First-principles data

hexagonal gallium mononitride, defect pair of zinc replacing gallium and arsenic replacing nitrogen, charge -1, atom: Ga with 3 N at 1.94 to 1.95 Å and 1 As at 2.24 Å, 2.2 Å from the defect by r²SCAN => Bader charge of Ga (ground state) 1.38 e, change in the Bader charge of Ga (from the perfect crystal) -0.23 e